First-principles data

[PBE0] HfLu6O11 (Cmc21): net moment = 0.00 μB/atom
[r2SCAN+rVV10] AsTe3Y4 (Pm-3m): volume = 27.8 Å³/atom
[DFT (r2SCAN)] MoNbZr7 (10-11) (R3): surface energy = 1.69 J/m2
[r2SCAN+DMFT at 600 K with a fixed double counting] Fe3CoSi4 (P21), double counting: fixed, bands: r2scan, kelvin: 600 (remark: with mostly assumed scattering): paramagnet's electronic thermal conductivity at 600 K by DMFT = 3.6 W/(m K)
[DFT (r2SCAN)] Al3MgSi5 (100) (P-43m): surface energy = 0.87 J/m2
[r2SCAN+rVV10] Sr7YO8 (Fm-3m): energy of formation = -3.04 eV/atom
[rev-vdW-DF2] CF7OTa (Cm): volume = 14.9 Å³/atom
[hybrid DFT (HSE06)] InN (F-43m): calculated least direct gap = 0.50 eV; vs experiment: band gap 0.61 eV (zincblende, direct)
[r2SCAN with independent particles and HSE06's gap] Cu12O16SiTi4 (I23): Abbe number = 15.5, spread of the onset of absorption between polarisations = 0.00 eV, electronic permittivity by independent particles = 3.42, limiting solar efficiency of a film 500 nm thick = 0.7 %, absorption coefficient at 589 nm = 0.00 per μm
[r2SCAN+DMFT at 600 K with no U on the anions] tetragonal O3PbV, double counting: following, bands: r2scan, kelvin: 600, wavelength: 633: reflectance at 633 nm by DMFT = 17 %, absorption coefficient at 633 nm by DMFT = 3.1 per μm, photon energy at which an insulator's absorption reaches 5 per μm by DMFT = 1.7 eV, solar absorptance of an insulator's 200 nm film by DMFT = 39 %
[Boltzmann equation in r2SCAN+U] NiV3O8 (P1) (remark: without scattering by spins): ratio of the best direction's lattice thermal conductivity to the worst's at 300 K by the Boltzmann equation in r2SCAN+U = 1.29, lattice thermal conductivity in its worst direction at 300 K by the Boltzmann equation in r2SCAN+U = 4.26 W/(m K), mean lattice thermal conductivity in r2SCAN+U at 300 K = 4.80 W/(m K)
[DFT (r2SCAN)] HfN4TaTi2 (Cmcm): density = 10.22 g/cm³, energy above competing phases = 93 meV/atom, cohesive energy = 7.05 eV/atom, states at Fermi level = 0.38 per eV per atom